At the r²SCAN level, BaSr8CaSi4Se8 (space group R-3m) shows a formation energy per atom of -1.80 eV/atom.